Simulation summary

formula & symmetry & case & theory & result \\
\hline
AlTa$_3$C$_2$ & P6$_3$/mmc & +1% [0001] uniaxial strain & r²SCAN+SOC & electronic DOS in a window of about ±0.4 eV centered on the Fermi energy 0.165 states/eV per atom; E$_{strain}$ 1.372 meV atom⁻¹; uniaxial stress σ (positive in tension) 3.405 GPa \\
ZrTa3Si2Ge2Te4 & Fmm2 & - & PBEsol & electronic DOS in a window of about ±0.4 eV centered on the Fermi energy 0.406 states/eV per atom \\
Au$_3$Sr$_2$Si & Pmm2 & - & r²SCAN & electronic DOS in a window of about ±0.4 eV centered on the Fermi energy 0.441 states/eV per atom; highest Γ-point phonon frequency of the simulation cell 325.4 cm⁻¹ \\
ordered HfS$_{1.75}$Te$_{0.25}$ & Pm & - & rVV10 & electronic DOS in a window of about ±0.4 eV centered on the Fermi energy 0.164 states/eV per atom; shear modulus (VRH average) 22.37 GPa; Young's modulus E in the Hill approximation 55.49 GPa; Poisson's ratio (Voigt–Reuss–Hill average) 0.240 \\
Ta4Se3S5 & P3m1 & - & r²SCAN+D3(BJ) & electronic DOS in a window of about ±0.4 eV centered on the Fermi energy 0.457 states/eV per atom \\
BiSn$_6$Au$_3$Sb$_2$ & C2/m & -0.75% [001] uniaxial strain & r²SCAN+SOC & electronic DOS in a window of about ±0.4 eV centered on the Fermi energy 0.430 states/eV per atom \\
SnAu$_3$AgSb & Pmm2 & - & TPSS & electronic DOS in a window of about ±0.4 eV centered on the Fermi energy 0.324 states/eV per atom \\
GaAlCo$_8$La$_2$ & Immm & - & PBEsol & electronic DOS in a window of about ±0.4 eV centered on the Fermi energy 1.291 states/eV per atom; spin polarization near the Fermi level -57.22 %; shear modulus (VRH average) 55.45 GPa; Young's modulus E in the Hill approximation 146.2 GPa; highest Γ-point phonon frequency of the simulation cell 340.2 cm⁻¹; maximum site-projected spin moment 1.128 Bohr magnetons \\
NiNbSi & P4/nmm & - & PBEsol & electronic DOS in a window of about ±0.4 eV centered on the Fermi energy 0.686 states/eV per atom \\
FeNb$_3$ & C2/m & - & PBEsol & electronic DOS in a window of about ±0.4 eV centered on the Fermi energy 0.858 states/eV per atom; spin polarization near the Fermi level 9.96 %; highest Γ-point phonon frequency of the simulation cell 274.9 cm⁻¹; maximum site-projected spin moment 0.413 Bohr magnetons \\
WPd4 & I4/m & - & HSE06 & electronic DOS in a window of about ±0.4 eV centered on the Fermi energy 0.501 states/eV per atom \\
Fe4SbAs & Imma & - & r²SCAN & electronic DOS in a window of about ±0.4 eV centered on the Fermi energy 0.497 states/eV per atom; spin polarization near the Fermi level -28.21 %; maximum site-projected spin moment 2.990 Bohr magnetons \\